Calculated properties

Crystal; Space group; System; Method; Remark; Result
tetragonal tantalum phosphide (TaP); I41md; freestanding 1.14-nm-thick (001)-oriented thin film, asymmetric slab of 8 atomic layers, Ta-terminated top surface; PBEsol on rescaled r2SCAN geometries; functionals differ widely on its moments; maximum atomic magnetic moment 0.00 μB
Nb_Ru in a-Ru50Ta50; -; arithmetic mean over sites; PBEsol on r2SCAN geometries; "not checked against measurements; a learned potential made the glass; only 2 sites gave a value; sites were chosen for an easy hop of the host's atom"; "binding energy with an adjacent ruthenium vacancy, positive when binding is favorable 0.16 eV; jump barrier into an adjacent ruthenium vacancy 0.31 eV"
substitutional N at the O site in amorphous Ga2O3; -; 3-fold O site, pre-defect bonds to Ga of 1.81/1.87/1.92 Å; r2SCAN; "a learned potential made the glass; not checked against measurements, and a related check on crystals missed; one site in one model"; ε(1+/1-) − Ev 0.93 eV
hexagonal hafnium (Hf); P63/mmc; interstitial Co atom (Co_i); r2SCAN; -; "magnetic moment on the Co atom 0.0 μB; Ω_rel 14.8 Å³; minimum Co-Hf distance 2.36 Å"
t-phase ZrO2 (space group P42/nmc) with 12.5 cation% Lu and 12.5 cation% Nb; -; stress-free, Zr24Lu4Nb4O64 SQS supercell, one configuration; r2SCAN; not checked against measurements; ⟨ε∞⟩ 5.07
thermally activated (plasma-free) ALD of Al3Ti on Al3Ti(110) with Al termination, exposures in the order TiBr4, Al(CH3)3, H2; -; doses: 10 Pa for 2 s then 100 Pa for 10 s then 100 Pa for 10 s, with 5 s purges; a mean-field microkinetic model on r2SCAN+rVV10//rev-vdW-DF2 (worse than guessing on published processes); "this model missed its lab check; saturation is unsure, as dense layers rebuild the surface; no growth of Al3Ti, with solid TiC favoured; that may be false, as this functional puts deposition too far uphill; not yet steady"; "net per-cycle Al growth at 100 °C -0.0071 atoms/nm²; net per-cycle Ti growth at 100 °C 0.0052 atoms/nm²"
amorphous Al2O3 with 7.2×10¹⁴ OH/cm²; -; "H2 adsorbed on a full inhibitor layer of acetylacetone (enol) (bound by Hacac + OH* → C5H7O2* + H2O; 3.6 per nm²), 1.11 nm² surface unit cell"; optB88-vdW//r2SCAN+rVV10; "r2SCAN+rVV10 missed its lab check on layers' densities and losses; one patch of a glass that a learned potential made; the slab has a lower form"; E_ads of the molecule (negative = bound) -0.18 eV
rhombohedral LN (LiNbO3); R3c; isostructural with LiNbO3, stretched biaxially to equal strains in the (10-10) plane, thickness free to change; PBEsol; -; "mean in-plane true stress σ∥ (biaxial ε = 8%) 9.93 GPa; mean in-plane true stress σ∥ (biaxial ε = 8.5%) 9.81 GPa; mean in-plane true stress σ∥ (biaxial ε = 9%) 9.47 GPa; mean in-plane true stress σ∥ (biaxial ε = 10%) 8.70 GPa"
amorphous Si3N4 with 4.3 NH2 and 4.3 NH per nm²; -; reaction N-H* + MoO2(acac)2 → N-MoO2(acac)* + Hacac (MoO2(acac)2 = bis(acetylacetonato)dioxomolybdenum), 2.33 nm² cell, gas at 10 Pa; transition-state theory on r2SCAN+rVV10; "not checked against measurements; its edge-sharing tetrahedra may be unusually reactive; one patch of a glass that a learned potential made; the slab has a lower form"; "Arrhenius activation energy for desorption of the gaseous product at 250 °C 0.68 eV; log10 A (s⁻¹) for desorption of the gaseous product at 250 °C 18.3; log10 of the first-order rate constant for desorption of the gaseous product in s⁻¹ at 250 °C 11.8"
cyclo[CH(SiI)CHCHCHCH](ads) → C5H5(ads) + SiI(ads) over Si-terminated TaSi2 (10-12); -; -; optB88-vdW//rev-vdW-DF2; not checked against measurements; ΔE_rxn (species adsorbed separately) -0.04 eV
the first transition state in the aqueous cleavage of the Si-O bond of Si-OH at a corner of the cage Si4O6, whose other corners bear H (a cluster model of SiO2) by HF with H3O⁺; -; "3 further explicit waters, etchant at 1 mol/L, its parts already together, associative path; at this point: Si-F forms"; B3LYP-D4/C-PCM; -; "Si–O distance to the leaving group 1.622 Å; imaginary frequency magnitude 156 cm-1; silicon–fluorine separation along the forming bond 2.203 Å; angle of the bond being formed to the leaving-group bond 80 deg"
polar orthorhombic (Pca21) HfO2 with Ce on 12.5% of the cation sites; -; (001) film at 0% biaxial strain, one quasi-random Hf28Ce4O64 cell; HSE06 on r2SCAN+rVV10 geometries; not checked against measurements; calculated VBM–CBM gap (counting any defect levels) 3.89 eV
pristine Pt(111); -; one impact of a neutral 14.3 eV Xe atom, incident angle 45° (0° = normal), undeflected path 0.97 Å from one Pt and 1.34 Å from a second, both in the top layer, sample at 0 K, depths referenced to the topmost host atom, negative outward; r2SCAN molecular dynamics; one trajectory, not a mean; "instantaneous projectile kinetic energy (t = 1.3 fs) 14.36 eV; instantaneous projectile kinetic energy (t = 16.5 fs) 14.40 eV; instantaneous projectile kinetic energy (t = 30.6 fs) 14.42 eV; instantaneous projectile kinetic energy (t = 44.7 fs) 14.32 eV; instantaneous projectile kinetic energy (t = 59 fs) 13.70 eV; instantaneous projectile kinetic energy (t = 73.8 fs) 12.11 eV"
Hf0.5Zr0.5O2 (polar orthorhombic Pca2₁) doped with Y on 6.25% of the cation sublattice and charge-balanced by vacancies on 1.56% of O sites; -; biaxially strained (+1%) (001) film, one Hf15Zr15Y2O63 special quasi-random supercell, monodomain state, direction 1 the long axis and direction 3 the polar axis, with P measured from fluorite; r2SCAN+rVV10; not checked against measurements; "piezoelectric stress constant e33 -1.69 C/m2; piezoelectric stress constant e31 -1.83 C/m2; piezoelectric stress constant e32 -1.65 C/m2; piezoelectric stress constant e15 -0.32 C/m2; piezoelectric stress constant e24 0.57 C/m2"
TiN(111), with a full layer of O in the places of the next N, and H on one O in three; -; "F atom (bonded to Hf; accepting an H bond from O; one of 3 alike) of intact adsorbed HfF4, coverage 1.08 per nm²"; PBEsol ΔSCF on r2SCAN+rVV10 geometries; "not checked against measurements; an idealized termination"; ΔEB(F 1s) relative to Hf-bonded F in HfF4 gas with the surface's pre-adsorption work function added -3.04 eV
In-Ga-Zn oxide (amorphous, 2:2:1 metal atomic ratio); -; "In atom (neighbours O at 2.12, 2.13, 2.18, 2.20 and 2.34 Å; H at 1.86 Å; nearest metal In at 3.04 Å; 1.86 Å from the defect) at interstitial H (charge -1; as H on metal; nearest metals In at 1.9 Å, In at 2.0 Å, Ga at 2.6 Å, Ga at 3.1 Å and In at 3.1 Å)"; r2SCAN; "such values missed their lab check, which had only other elements; a learned potential made the glass; usually not the lowest form at this charge"; "¹¹⁵In quadrupolar coupling constant C_Q -120 MHz; ηQ 0.36"